Calculated properties

orthorhombic Al2MoTi (No. 44), (010) face, t_film = 10.5 Å; r2SCAN; work function 4.33 eV
tetragonal AgBa2CoN (No. 123), neutral Ag vacancy, 30-atom simulation cell; r2SCAN; mean outward shift of the defect site's first shell of neighbours -0.019 Å; largest shift of a host atom 0.070 Å
orthorhombic Ag3Cu3NiZn (No. 38); r2SCAN; volume 13.8 Å³/atom
tetragonal Cu4In2ScTi (No. 123); PBEsol; computed band gap 0.00 eV